Calculations on CuZnO$_{2}$ (No. 156) (-2% uniaxial strain along [1-100]) with vdW-DF-cx yield an average DOS within approximately ±0.2 eV of the Fermi level of 0.682 states/eV per atom, a mean Fermi speed of 2.166 10⁵ m/s, an E(ε) − E(0) of 0.793 meV atom⁻¹ and a longitudinal stress in uniaxial tension (+) or compression (−) of -1.451 GPa.
With r²SCAN, we obtain for FeNiSi (No. 194) an average DOS within approximately ±0.2 eV of the Fermi level of 0.749 states/eV per atom, a spin polarisation of the electronic states near the Fermi level of -64.61 % and a largest atomic spin magnetic moment of 2.659 μ_B.